Calculated properties

Q: What does r²SCAN ΔSCF give for an In atom (neighbours O at 2.10, 2.13, 2.18, 2.34 and 2.46 Å; H at 1.92 Å; nearest metal In at 3.07 Å; 1.92 Å from the defect) at an O vacancy holding two H (charge +2; as one H on metal and a hydroxyl; the missing O was bonded to 2 In and 2 Zn; nearest metals In at 2.2 Å, In at 2.6 Å, Zn at 2.7 Å, Zn at 3.0 Å and In at 3.8 Å) in amorphous In-Ga-Zn-O (In:Ga:Zn = 2:1:2) (remark: not checked against measurements; a learned potential made the glass; the structure isn't a minimum in HSE06; without the cell's charged background, about 0.2 eV higher per unit of positive charge)?
A: The ΔE_B(In 3d) with respect to the pristine-film In average is 0.21 eV.

Q: What does LAK ΔSCF on r²SCAN geometries give for an In atom (neighbours O at 2.00, 2.03, 2.15 and 2.20 Å; nearest metal Zn at 3.11 Å; 2.33 Å from the defect) at an O vacancy (charge +2; the missing O was bonded to 1 In, 1 Ga and 1 Zn; nearest metals In at 2.3 Å, Zn at 2.4 Å, Ga at 2.8 Å, In at 3.1 Å and Ga at 3.4 Å) in InGaZnO4 in a low-density amorphous state at 5.24 g/cm³ (remark: not checked against measurements; a learned potential made the glass; without the cell's charged background, about 0.2 eV higher per unit of positive charge)?
A: The ΔE_B(In 3d) with respect to the pristine-film In average is 1.17 eV.

Q: What does r²SCAN ΔSCF give for an In atom (neighbours O at 2.08, 2.10, 2.12, 2.18 and 2.19 Å; nearest metal Zn at 3.04 Å) in amorphous In-Ga-Zn-O (In:Ga:Zn = 3:1:2) (non-defective cell, melt-quench realization 6) (remark: not checked against measurements; a learned potential made the glass)?
A: The ΔE_B(In 3d) with respect to the pristine-film In average is -0.15 eV.

Q: What does HSE06 ΔSCF on r²SCAN geometries give for an In atom (neighbours O at 2.09, 2.10, 2.16, 2.18 and 2.25 Å; nearest metal In at 3.09 Å; 2.19 Å from the defect) at an O vacancy (charge +2; the missing O was bonded to 2 In and 1 Ga; nearest metals In at 2.2 Å, Ga at 2.9 Å, Zn at 3.2 Å, In at 3.4 Å and Ga at 3.8 Å) in amorphous In-Ga-Zn-O (In:Ga:Zn = 2:1:1) (remark: not checked against measurements; a learned potential made the glass; without the cell's charged background, about 0.2 eV higher per unit of positive charge)?
A: The ΔE_B(In 3d) with respect to the pristine-film In average is 0.53 eV.